Simulation summary

GGA-PBEsol predicts that a (110) slab of B2 AgCd (d_slab = 11.7 Å) has a theoretical band gap of 0.0 eV. In the lab, bulk AgCd (Pm-3m) shows a band gap of 0 eV (metallic, no gap).